We ran r²SCAN+U on NaBi$_2$SbO$_6$ (space group Pa$\bar{3}$, no. 205) and found that its total magnetic moment per atom is 0.00 μB/atom.